Computed values

Compound & Case & Theory & Remark & Formation energy at the most stable site in charge state +1 [eV] & Formation energy at the most stable site in charge state -1 (hydride only at charge -1) [eV] \\
\hline
a-InGaZnO₄ (cooled at 3 K/ps) with interstitial H & 168-atom sample no. 8, Fermi level at the conduction band minimum, against ½H2 & HISS & a learned potential made the glass; not checked against measurements & -0.53 & 0.30 \\